Computed values

V_O near the a-Al<sub>2</sub>O<sub>3</sub>/a-SiO<sub>2</sub> interface, layer: amorphous SiO<sub>2</sub>, distance from interface 2: 3.0 Å, bonded atoms: 2 Si by TASK (remark: one site in one model; not converged with the cell's size; the same calculation in HSE06 missed its lab check) -> ε(+2/0) − E<sub>VBM</sub>, a-Al<sub>2</sub>O<sub>3</sub> 1.39 eV